At the PBE0-D3(BJ)//ωB97X-D3(BJ) level, the gas-phase dissociative ionization e⁻ + AlH2(NiPr2) → AlH2 + NiPr2⁺ (rearranged) + 2 e⁻ (remark: not checked against measurements) shows a reaction threshold energy from thermochemistry at 0 K of 8.93 eV.

According to ωB97M-V//ωB97X-D3(BJ), the As(NH2)2⁻ + NH2 channel of dissociative attachment to As(NH2)3 in the gas phase (remark: not checked against measurements) has a reaction threshold energy from thermochemistry at 0 K of 2.38 eV.

At the PBE0-D3(BJ)//ωB97X-D3(BJ) level, the gas-phase dissociative electron attachment e⁻ + PhCOOH → C7H5O2⁻ (SMILES [O]C(=O)c1ccccc1) + H (parent molecule: benzoic acid) (remark: not checked against measurements) shows a reaction threshold energy from thermochemistry at 0 K of 1.08 eV.

At the CCSD(T)//ωB97X-D3(BJ) level, the gas-phase dissociative ionization e⁻ + Si(tBu)Cl2 → Si(tBu)Cl + Cl⁺ + 2 e⁻ (remark: not checked against measurements) shows a reaction threshold energy from thermochemistry at 0 K of 16.28 eV.

At the ωB97M-V//ωB97X-D3(BJ) level, gas-phase negative ion formation via e⁻ + CF3CHF → CF3CH + F⁻ (parent molecule: 1,2,2,2-tetrafluoroethyl radical) (remark: not checked against measurements) shows a reaction threshold energy from thermochemistry at 0 K of 1.88 eV.

According to PBE0-D3(BJ)//ωB97X-D3(BJ), the gas-phase electron-impact dissociative ionization LuF3 + e⁻ → F⁺ + LuF2 + 2e⁻ (remark: not checked against measurements) has a reaction threshold energy from thermochemistry at 0 K of 23.69 eV.

At the CCSD(T)//ωB97X-D3(BJ) level, the reaction Te(SiH3)2(g) + e⁻ → Te(SiH3)(g) + SiH3⁻(g) (remark: not checked against measurements) shows a reaction threshold energy from thermochemistry at 0 K of 1.27 eV.

According to B2GP-PLYP-D3(BJ)//ωB97X-D3(BJ), the gas-phase dissociative electron attachment e⁻ + SnCl3(OSiMe3) → SnCl2(OSiMe3) + Cl⁻ (remark: not checked against measurements) has a reaction threshold energy from thermochemistry at 0 K of 0.07 eV.

According to PBE0-D3(BJ)//ωB97X-D3(BJ), the Ru(CO)3⁺ + I + 2e⁻ channel in electron ionization of gaseous RuI(CO)3 (remark: not checked against measurements) has a reaction threshold energy from thermochemistry at 0 K of 10.04 eV.

According to r²SCAN-D4//ωB97X-D3(BJ), the gas-phase dissociative ionization e⁻ + Ni(iPr-amd) → Ni⁺ + iPr-amd + 2 e⁻ (iPr-amd: N,N'-diisopropylacetamidinato) (remark: not checked against measurements) has a reaction threshold energy from thermochemistry at 0 K of 11.48 eV.

According to ωB97M-V//ωB97X-D3(BJ), the gas-phase dissociative ionization e⁻ + SiCl2(OH2) → SiCl2⁺ + H2O + 2 e⁻ (remark: not checked against measurements) has a reaction threshold energy from thermochemistry at 0 K of 10.10 eV.

According to ωB97M-V//ωB97X-D3(BJ), dissociative electron capture by PbO to give Pb + O⁻ in the gas phase (remark: not checked against measurements; unsure, as CCSD(T) disagrees; an atom's spin-orbit lowering may be too small) has a reaction threshold energy from thermochemistry at 0 K of 2.40 eV.

According to r²SCAN-D4//ωB97X-D3(BJ), ion-pair production in the gas phase (e + MgCl(OH) → MgCl⁺ + OH⁻ + e) (remark: not checked against measurements) has a reaction threshold energy from thermochemistry at 0 K of 10.62 eV.

At the B2GP-PLYP-D3(BJ)//ωB97X-D3(BJ) level, the gas-phase dissociative electron attachment e⁻ + AuMe(C2H4) → Au(C2H4)⁻ (as loosely held pieces) + CH3 (remark: not checked against measurements) shows a reaction threshold energy from thermochemistry at 0 K of 1.49 eV.

According to B2GP-PLYP-D3(BJ)//ωB97X-D3(BJ), the CH2Br⁺ + F + 2e⁻ channel in electron ionization of gaseous CH2FBr (remark: this method's mean absolute error is over its lab check's limit) has a reaction threshold energy from thermochemistry at 0 K of 13.16 eV.

According to r²SCAN-D4//ωB97X-D3(BJ), the gas-phase dissociative electron attachment e⁻ + CH2=C=CH2 → CH2C≡CH⁻ + H (parent molecule: allene) (remark: not checked against measurements) has a reaction threshold energy from thermochemistry at 0 K of 2.87 eV.